Sc₃AuGa₂ [#123] | PET-OMat-S (machine-learned potential) | polycrystalline shear modulus in the Voigt-Reuss-Hill approximation: 31.14 GPa | E_VRH: 83.03 GPa | c11: 98.55 GPa | c12: 78.67 GPa | c13: 74.25 GPa | c33: 95.59 GPa
ordered Cd₀.₂Zn₀.₈S₀.₈Te₀.₂ [#160] | r2SCAN | volume: 22.4 Å^3/atom
ordered BaSi₀.₅Ge₀.₅O₃ [#4] | r2SCAN (remark: doubtful) | hole effective mass (harmonic mean over directions): 4.676 mₑ
Sc₅AlN₆ [#65] | HSE06 | calculated bandgap energy: 1.17 eV
ZrCuZn₂ [#216] | PBEsol (remark: without LO-TO splitting) | highest optical phonon frequency at Γ: 226 cm^-1
AgAuICl [#8] | PBEsol | ρ: 5.916 g/cm3 | mean NN distance: 2.405 Å | a-axis lattice constant: 7.938 Å | unit-cell parameter b: 5.062 Å | unit cell dimension c: 6.529 Å | β (conventional cell): 91.47 degrees
Mn₃Si (trimanganese silicide) [#221] | RPA@PBEsol (remark: doubtful: it includes the strain energy of another functional's geometry) | formation energy per atom: -0.20 eV/atom [experiment: Mn3Si (Fm-3m): formation enthalpy -137 kJ/mol (298 K)]
10H-carborundum [#156], -0.5% uniaxial strain parallel to [0001] | Tersoff (force field) | energy relative to the unstrained structure: 0.432 meV atom⁻¹ | uniaxial stress (+ tensile, − compressive): -2.678 GPa
Ta (elemental tantalum) [#229], sheared by +4.5% between the [110] and [001] axes | HSE12s | calculated bandgap energy: 0.00 eV [experiment: unstrained Ta (Im-3m): band gap 0 eV (a metal, no gap)]
ordered Si₀.₅Ge₀.₂₅Sn₀.₂₅ [#156] | HSE06 | volume: 24.2 Å^3/atom
Si₂SO₃ [#5] | mTASK | calculated bandgap energy: 7.76 eV
RbK2AgO2 [I4/mmm] | WC | calculated bandgap energy: 1.48 eV